## pristine Ru(0001), reaction Ru(tmm)(CO)3 → Ru(tmm)(CO)2* + CO* (Ru(tmm)(CO)3 = tricarbonyl(trimethylenemethane)ruthenium) at a full inhibitor layer of 1,2,4-triazole (bound by triazole → C2H3N3*; 3.8 per nm²), less one molecule per cell,, 1.57 nm² supercell
r2SCAN+rVV10 results
remark: the inhibitors move aside, over an unknown barrier
shorter of the two reacting Ru-C distances at the TS: 1.88 Å
longer of the two reacting Ru-C distances at the TS: 2.56 Å
reacting Ru···Ru separation at the saddle point: 2.78 Å

## bare Cu(111), reaction Ru(tmm)(CO)3 → Ru(tmm)(CO)2* + CO* (Ru(tmm)(CO)3 = tricarbonyl(trimethylenemethane)ruthenium) at a full inhibitor layer of trichloro(propyl)silane (bound by Si(nPr)Cl3 → SiC3H7Cl2* + Cl*; 2.0 per nm²), 1.48 nm² cell
r2SCAN+rVV10 results
remark: a spectator ligand has slipped on or left its metal; the inhibitors move aside, over an unknown barrier
dTS(Ru–C), reacting atoms: 2.69 Å
dTS(C–Cu), reacting atoms: 1.92 Å